Calculated properties

HSE06@PBE run on monoclinic GaAl4P4As(0 1 0) surface (Cm, No. 8), 3.9 Å film finished: calculated band gap = 2.90 eV
DFT (r2SCAN) run on cubic GeAs3 (Im-3m, No. 229) (remark: doubtful: it includes the strain energy of another functional's geometry) finished: energy of mixing from Ge and As in the Pm-3m structure = -50.64 meV/atom
DFT-PBE run on Mg3B2S6 (Pnnm) finished: lattice constant a = 5.652 Å, lattice constant b = 6.823 Å, lattice constant c = 10.61 Å
DFT-PBEsol run on MgCu2-type BaPd2, O_i (q = 0), 24-atom cell finished: density of states within about 0.4 eV of the Fermi level = 0.357 states/eV per atom